Simulation summary

Compound  Space group  Case  Theory  Remark  Result
Ru₂CoNiSi₈  Cm, no. 8  -2% uniaxial strain along [001]  PET-OMat-S (machine-learned potential)  -  strain-induced change in total energy 2.601 meV atom⁻¹; uniaxial tensile stress (negative in compression) -2.999 GPa
MgZnGeO₄  Imma, no. 74  +2% uniaxial strain along [100], other dimensions held  rigid-ion Morse (force field)  -  strain-induced change in total energy 4.141 meV atom⁻¹; uniaxial tensile stress (negative in compression) 6.272 GPa
WMoSi4  Cmmm  +3% biaxial strain in the (100) plane  PET-OMAD-S (machine-learned potential)  -  strain-induced change in total energy 35.85 meV atom⁻¹; mean biaxial stress (tension positive) 13.45 GPa
rutile tin dioxide  -  -1.2% biaxial strain in the (110) plane  HSEsol  doubtful: it includes the strain energy of another functional's geometry  strain-induced change in total energy -4.062 meV atom⁻¹
LaAlO3  Imma  +2% uniaxial strain along [001], other dimensions held  MACE-MPA-0+D3(BJ) (machine-learned potential)  -  strain-induced change in total energy 4.944 meV atom⁻¹; uniaxial tensile stress (negative in compression) 7.118 GPa
cubic perovskite lead metagermanate  -  +2% uniaxial strain along [001], other dimensions held  GGA-PBEsol  -  strain-induced change in total energy 3.590 meV atom⁻¹
NaMgAs  P4/nmm, no. 129  +0.75% uniaxial strain along [001]  GGA-PBE  -  strain-induced change in total energy 0.166 meV atom⁻¹; uniaxial tensile stress (negative in compression) 0.402 GPa
Ni₃Al₅  P4/mmm, no. 123  +2% biaxial strain in the (001) plane  PET-MAD-S 1.6 (machine-learned potential)  -  strain-induced change in total energy 1.497 meV atom⁻¹; mean biaxial stress (tension positive) 0.724 GPa
MnPtNi₆  Fm-3m, no. 225  +1.2% biaxial strain in the (111) plane  SevenNet-0 (machine-learned potential)  -  strain-induced change in total energy 3.116 meV atom⁻¹; mean biaxial stress (tension positive) 3.510 GPa
MgCd  P3m1  +1.5% biaxial strain in the (0001) plane  GGA-PBE  doubtful  strain-induced change in total energy 1.977 meV atom⁻¹
InGa₂N₃  I-4m2, no. 119  +2% biaxial strain in the (001) plane, other dimensions held  CHGNet 0.3.0 (machine-learned potential)  -  strain-induced change in total energy 8.446 meV atom⁻¹; mean biaxial stress (tension positive) 4.798 GPa
Ga₄AlP₅  Imm2, no. 44  -1.5% biaxial strain in the (010) plane  PET-OMat-S (machine-learned potential)  -  strain-induced change in total energy 5.106 meV atom⁻¹; mean biaxial stress (tension positive) -2.618 GPa
51R-silicon carbide  R3m, no. 160  -1% biaxial strain in the (0001) plane  GGA-PBEsol  -  strain-induced change in total energy 4.116 meV atom⁻¹; mean biaxial stress (tension positive) -6.234 GPa
calcium bromide chloride  P2/m, no. 10  -1.2% biaxial strain in the (001) plane  GGA-PBEsol  -  strain-induced change in total energy -0.063 meV atom⁻¹; mean biaxial stress (tension positive) -0.168 GPa
cubic strontium titanate  -  +4.5% biaxial strain in the (001) plane  GGA-PBEsol  -  strain-induced change in total energy 49.68 meV atom⁻¹; mean biaxial stress (tension positive) 13.95 GPa
Co₂Pd  P-3m1, no. 164  +1.5% biaxial strain in the (0001) plane  MEAM (force field)  -  strain-induced change in total energy 5.636 meV atom⁻¹; mean biaxial stress (tension positive) 4.653 GPa
In₂Ga₃P₂As₃  Imm2, no. 44  -1.5% uniaxial strain along [001]  CHGNet 0.3.0 (machine-learned potential)  -  strain-induced change in total energy 0.376 meV atom⁻¹; uniaxial tensile stress (negative in compression) -0.291 GPa
rhombohedral chromium(III) selenide  R-3, no. 148  +1.2% biaxial strain in the (0001) plane  SevenNet-l3i5 (machine-learned potential)  -  strain-induced change in total energy 1.899 meV atom⁻¹; mean biaxial stress (tension positive) 1.232 GPa
Mg₃Au  P6₃/mmc, no. 194  +1.6% biaxial strain in the (0001) plane  EAM (force field)  -  strain-induced change in total energy 4.142 meV atom⁻¹; mean biaxial stress (tension positive) 1.753 GPa
TaMn₆Al₃As₃  P-6m2, no. 187  -2.4% biaxial strain in the (0001) plane  MACE-MPA-0 (machine-learned potential)  -  strain-induced change in total energy 9.695 meV atom⁻¹; mean biaxial stress (tension positive) -4.933 GPa
Ag  Fm-3m  -3% uniaxial strain along [110]  MACE-MPA-0 (machine-learned potential)  -  strain-induced change in total energy 4.639 meV atom⁻¹; uniaxial tensile stress (negative in compression) -2.962 GPa
HgZnSSe  P3m1, no. 156  +1% biaxial strain in the (11-20) plane  Stillinger-Weber (force field)  -  strain-induced change in total energy 1.522 meV atom⁻¹; mean biaxial stress (tension positive) 1.008 GPa
Sr₃Hf₂SnO₉  P-3m1, no. 164  -1.6% biaxial strain in the (0001) plane  PET-OMAD-S (machine-learned potential)  -  strain-induced change in total energy 6.385 meV atom⁻¹; mean biaxial stress (tension positive) -4.726 GPa
Fe2PtNi9  Cmmm  +1.6% uniaxial strain along [100], other dimensions held  PET-OMat-S (machine-learned potential)  -  strain-induced change in total energy 2.900 meV atom⁻¹; uniaxial tensile stress (negative in compression) 4.953 GPa